Formula & System & Theory & Remark & ⁹¹Zr nuclear quadrupole coupling constant (NQCC) [MHz] & Local spin population from Voronoi analysis [electrons] \\
\hline
monoclinic zirconia & beryllium incorporated on the zirconium sublattice (Be(Zr)), charge -1, spin 1/2, about C1 symmetry, nucleus: Zr with 7 O at 2.04 to 2.27 Å, 2.27 Å from the atom with the most spin & r2SCAN on HSE06 geometries & this charge is never the stable one & -24.7 & -0.006 \\